Computed values

wurtzite aluminum nitride, Be–Sc defect pair (Be_Al–Sc_Al), charge 0, spin 1/2, about C1 symmetry, nucleus: Al with 4 N at 1.87 to 1.90 Å, 1.88 Å from the atom with the most spin, the higher in isotropic coupling's size of 2 such / DD-PBE0 on HSE06 geometries (remark: the isotropic part lacks core polarization) / isotropic hyperfine parameter a for ²⁷Al -27.5 MHz / ²⁷Al anisotropic hyperfine constant b (A∥ = a + 2b) 1.04 MHz